r2SCAN+rVV10 gives Sr5Ti4O13:Sn (Ruddlesden-Popper structure, 1 Sn in place of Ti per 2 f.u.) (stress-free, space group C2) (remark: not checked against measurements) a largest O displacement magnitude u_max from ideal positions of 0.35 angstrom. r2SCAN+rVV10 gives perovskite-phase BaZrO3 with 2 bismuth substituted for barium and 1 barium vacancy for every 8 formula units (lowest arrangement found, stress-free, space group P4mm) (remark: not checked against measurements) a largest O displacement magnitude u_max from ideal positions of 0.29 angstrom. r2SCAN+rVV10 predicts that Ruddlesden-Popper Sr4Ti3O10 with 1 Ba for Sr in 2 formula units (stress-free, space group Amm2) (remark: not checked against measurements) has a largest O displacement magnitude u_max from ideal positions of 0.07 angstrom. r2SCAN+rVV10 predicts that perovskite SrTiO3 with 4 Ca for Sr in 8 formula units (one quasi-random cell, (111) film at -2% biaxial strain, space group P1) (remark: not checked against measurements) has a largest O displacement magnitude u_max from ideal positions of 0.41 angstrom.